DFT results

Within r²SCAN molecular dynamics, the recoil ejection of Ge from the surface of adsorbate-free rutile GeO2(110) (individual trajectory of germanium recoiling perpendicularly outward from 1.48 Å below the slab's highest atom, initial kinetic energy 15.68 eV, 5 Ge–O bonds to the surface, 0 K, 1.07 nm² cell) is found to have an E_kin,⊥ of the Ge atom at 8.43 fs of 13.89 eV, an E_kin,⊥ of the Ge atom at 17.68 fs of 11.73 eV, an E_kin,⊥ of the Ge atom at 25.95 fs of 10.33 eV, an E_kin,⊥ of the Ge atom at 36.53 fs of 8.80 eV, an E_kin,⊥ of the Ge atom at 48.42 fs of 6.35 eV and an E_kin,⊥ of the Ge atom at 60.22 fs of 4.35 eV.